DFT results

PbTi8Ge3 (Imm2, #44), at 2.5 GPa | GGA-PBEsol | density of states within about 0.4 eV of the Fermi energy 0.822 states/eV per atom
Mg4SeO3 (Pm-3m, #221) | LDA (remark: doubtful: the cell and its end members may not have kept one structure) | mixing energy relative to MgO and MgSe in the Fm-3m structure 536.7 meV per atom
AgBC4N4 (P-43m), +2.25% uniaxial strain along [111], other dimensions held | r²SCAN | lowest zone-centre optic mode frequency (negative when imaginary) 52.57 cm^-1 | mean high-frequency relative permittivity 2.386 | orientationally averaged refractive index in the long-wavelength limit 1.545 | birefringence (n_e − n_o) 0.011
Al3P2As (P3m1, #156) | GGA-PBEsol | heat of formation -0.52 eV atom⁻¹
ZrRb2Cl2Br4 (C2/m, #12), +2% axial strain in the [010] direction | HSE06 | calculated E_gap 4.09 eV
ordered GeS0.75Te0.25 (C2/m, #12) | PET-OMAD-S (machine-learned potential) (remark: without LO-TO splitting) | highest-frequency Γ mode without LO–TO splitting 205 cm^-1
Ni2HfSi2 (I4/mmm, #139) | PET-OMat-S (machine-learned potential) | heat of formation -0.76 eV atom⁻¹
Rb2Cs2OBr2 (I4/mmm, #139) | r2SCAN+D3(BJ)-ATM | static relative permittivity 7.5
HfTiAu2 (P4mm), -2.25% biaxial strain in the (001) plane | optPBE-vdW (remark: without LO-TO splitting) | highest-frequency Γ mode without LO–TO splitting 244 cm^-1
Al2B2AsBi3 (C2, #5) | SevenNet-0 (machine-learned potential) | K_0 67 GPa
AgCuBeGeS4 (I-4, #82) | CAM-B3LYP+SOC | lowest zone-centre optic mode frequency (negative when imaginary) 76.40 cm^-1
ordered CdS0.2Se0.8 (R3m, #160) | LDA | heat of formation -0.55 eV atom⁻¹
InKCl3 (R3, #146), biaxially strained by +1% in the (0001) plane | r²SCAN | calculated lowest direct band-gap energy E_dir 2.826 eV
Al2CuNiPt2Ti2 (P-4m2, #115), ε = -3% along [001], all other strain components zero | MACE-MPA-0 (machine-learned potential) | lowest zone-centre optic mode frequency (negative when imaginary) -64.78 cm^-1
AlCr2B2 MAB phase | LDA | density of states within about 0.4 eV of the Fermi energy 0.562 states/eV per atom
Ti2CoAl3 (R-3m), at 8 GPa | HSE06 | density of states within about 0.2 eV of the Fermi energy 0.502 states/eV per atom